Computed values

## PdNb2Ta [Cmmm]
r2SCAN results
Ta 5d projected DOS at the Fermi level (states/eV per Ta atom): 0.68
Nb 4d projected DOS at the Fermi level (states/eV per Nb atom): 0.88
Pd 4d projected DOS at the Fermi level (states/eV per Pd atom): 0.27

## BaPtCuZn [R3m]
r2SCAN results
Ba 5d projected DOS at the Fermi level (states/eV per Ba atom): 0.55
Pt 5d projected DOS at the Fermi level (states/eV per Pt atom): 0.22
Cu 3d projected DOS at the Fermi level (states/eV per Cu atom): 0.089
Zn 3d projected DOS at the Fermi level (states/eV per Zn atom): 0.011

## NpEu3O7 [P-1]
r2SCAN results
Eu 5d projected DOS at the Fermi level (states/eV per Eu atom): 0.042
Eu 4f projected DOS at the Fermi level (states/eV per Eu atom): 2.94
Np 6d projected DOS at the Fermi level (states/eV per Np atom): 0.008
Np 5f projected DOS at the Fermi level (states/eV per Np atom): 0.33
O 2p projected DOS at the Fermi level (states/eV per O atom): 0.073

## CaMg8Ag4 [I4/mmm]
r2SCAN results
Ca 3d projected DOS at the Fermi level (states/eV per Ca atom): 0.94
Ag 4d projected DOS at the Fermi level (states/eV per Ag atom): 0.037

## Ni2Mg5Sr [Immm]
r2SCAN results
Sr 4d projected DOS at the Fermi level (states/eV per Sr atom): 0.96
Ni 3d projected DOS at the Fermi level (states/eV per Ni atom): 0.56

## hexagonal dicobalt germanide [P6_3/mmc]
r2SCAN results
Co 3d projected DOS at the Fermi level (states/eV per Co atom): 0.80
Ge 4s projected DOS at the Fermi level (states/eV per Ge atom): 0.025
Ge 4p projected DOS at the Fermi level (states/eV per Ge atom): 0.14

## PtPdRhTa [I-4m2]
r2SCAN results
Ta 5d projected DOS at the Fermi level (states/eV per Ta atom): 0.50
Rh 4d projected DOS at the Fermi level (states/eV per Rh atom): 0.59
Pd 4d projected DOS at the Fermi level (states/eV per Pd atom): 0.37
Pt 5d projected DOS at the Fermi level (states/eV per Pt atom): 0.32

## Ni4MnCa2As3 [P-4m2]
r2SCAN results
Ca 3d projected DOS at the Fermi level (states/eV per Ca atom): 0.29
Mn 3d projected DOS at the Fermi level (states/eV per Mn atom): 0.31
Ni 3d projected DOS at the Fermi level (states/eV per Ni atom): 0.68
As 4s projected DOS at the Fermi level (states/eV per As atom): 0.031
As 4p projected DOS at the Fermi level (states/eV per As atom): 0.38

## CuHTe [P-1]
r2SCAN+rVV10 results
Cu 3d projected DOS at the Fermi level (states/eV per Cu atom): 0.15
H 1s projected DOS at the Fermi level (states/eV per H atom): 0.002
Te 5s projected DOS at the Fermi level (states/eV per Te atom): 0.015
Te 5p projected DOS at the Fermi level (states/eV per Te atom): 0.46

## IrRu2ScC [P4/mmm]
r2SCAN results
Sc 3d projected DOS at the Fermi level (states/eV per Sc atom): 0.030
Ru 4d projected DOS at the Fermi level (states/eV per Ru atom): 0.51
Ir 5d projected DOS at the Fermi level (states/eV per Ir atom): 0.28
C 2p projected DOS at the Fermi level (states/eV per C atom): 0.016

## Au5ZnSn [P4/mmm]
r2SCAN results
Au 5d projected DOS at the Fermi level (states/eV per Au atom): 0.087
Zn 3d projected DOS at the Fermi level (states/eV per Zn atom): 0.010
Sn 5s projected DOS at the Fermi level (states/eV per Sn atom): 0.13
Sn 5p projected DOS at the Fermi level (states/eV per Sn atom): 0.48

## Zr2MoPd [P4/mmm]
r2SCAN results
Zr 4d projected DOS at the Fermi level (states/eV per Zr atom): 0.72
Mo 4d projected DOS at the Fermi level (states/eV per Mo atom): 0.94
Pd 4d projected DOS at the Fermi level (states/eV per Pd atom): 0.37

## Nb2V2Mo3 [C2/m]
r2SCAN results
Nb 4d projected DOS at the Fermi level (states/eV per Nb atom): 0.55
V 3d projected DOS at the Fermi level (states/eV per V atom): 0.96
Mo 4d projected DOS at the Fermi level (states/eV per Mo atom): 0.41

## Mn12Sc [I-4m2]
r2SCAN results
Sc 3d projected DOS at the Fermi level (states/eV per Sc atom): 0.53
Mn 3d projected DOS at the Fermi level (states/eV per Mn atom): 0.26

## Zn6Au3Sr2 [P-62m]
r2SCAN results
Sr 4d projected DOS at the Fermi level (states/eV per Sr atom): 0.51
Au 5d projected DOS at the Fermi level (states/eV per Au atom): 0.049
Zn 3d projected DOS at the Fermi level (states/eV per Zn atom): 0.005

## ThCrBa2Te7 [Pnma]
r2SCAN+rVV10 results
Ba 5d projected DOS at the Fermi level (states/eV per Ba atom): 0.025
Cr 3d projected DOS at the Fermi level (states/eV per Cr atom): 0.060
Th 6d projected DOS at the Fermi level (states/eV per Th atom): 0.038
Th 5f projected DOS at the Fermi level (states/eV per Th atom): 0.050
Te 5s projected DOS at the Fermi level (states/eV per Te atom): 0.007
Te 5p projected DOS at the Fermi level (states/eV per Te atom): 0.11

## Hf4Mn [I4/m]
r2SCAN results
Hf 5d projected DOS at the Fermi level (states/eV per Hf atom): 0.77
Mn 3d projected DOS at the Fermi level (states/eV per Mn atom): 0.38

## Ni5Ga2Ge [I4/mmm]
r2SCAN results
Ni 3d projected DOS at the Fermi level (states/eV per Ni atom): 0.47
Ga 4s projected DOS at the Fermi level (states/eV per Ga atom): 0.028
Ga 4p projected DOS at the Fermi level (states/eV per Ga atom): 0.21
Ge 4s projected DOS at the Fermi level (states/eV per Ge atom): 0.054
Ge 4p projected DOS at the Fermi level (states/eV per Ge atom): 0.25

## In2Pd5Ti [I4/mmm]
r2SCAN results
Ti 3d projected DOS at the Fermi level (states/eV per Ti atom): 0.51
Pd 4d projected DOS at the Fermi level (states/eV per Pd atom): 0.13
In 5s projected DOS at the Fermi level (states/eV per In atom): 0.031
In 5p projected DOS at the Fermi level (states/eV per In atom): 0.27

## Pu3ScTl3S8 [R-3m]
r2SCAN+rVV10 results
Tl 6s projected DOS at the Fermi level (states/eV per Tl atom): 0.004
Tl 6p projected DOS at the Fermi level (states/eV per Tl atom): 0.017
Sc 3d projected DOS at the Fermi level (states/eV per Sc atom): 0.006
Pu 6d projected DOS at the Fermi level (states/eV per Pu atom): 0.033
Pu 5f projected DOS at the Fermi level (states/eV per Pu atom): 2.44
S 3p projected DOS at the Fermi level (states/eV per S atom): 0.025

## Y8C3OSe3 [R-3m]
r2SCAN results
Y 4d projected DOS at the Fermi level (states/eV per Y atom): 0.55
C 2p projected DOS at the Fermi level (states/eV per C atom): 0.073
O 2p projected DOS at the Fermi level (states/eV per O atom): 0.015
Se 4p projected DOS at the Fermi level (states/eV per Se atom): 0.055

## WTa2Te4Se2 [P3m1]
r2SCAN+rVV10 results
Ta 5d projected DOS at the Fermi level (states/eV per Ta atom): 0.73
W 5d projected DOS at the Fermi level (states/eV per W atom): 0.063
Te 5s projected DOS at the Fermi level (states/eV per Te atom): 0.005
Te 5p projected DOS at the Fermi level (states/eV per Te atom): 0.19
Se 4p projected DOS at the Fermi level (states/eV per Se atom): 0.017

## InNb2Ta2 [C2/m]
r2SCAN results
Ta 5d projected DOS at the Fermi level (states/eV per Ta atom): 0.83
Nb 4d projected DOS at the Fermi level (states/eV per Nb atom): 1.04
In 5s projected DOS at the Fermi level (states/eV per In atom): 0.038
In 5p projected DOS at the Fermi level (states/eV per In atom): 0.27

## Mg4La3Ba [Pmmm]
r2SCAN results
Ba 5d projected DOS at the Fermi level (states/eV per Ba atom): 1.31
La 5d projected DOS at the Fermi level (states/eV per La atom): 1.52
La 4f projected DOS at the Fermi level (states/eV per La atom): 0.12